Calculated properties

Task: estimate the HSEsol result for Mg3InGaO6 (R3m).
Answer: theoretical VBM–CBM gap 3.82 eV

Q: What does r²SCAN give for Zr3NiP2 (Pnma)?
A: The theoretical VBM–CBM gap is 0.00 eV.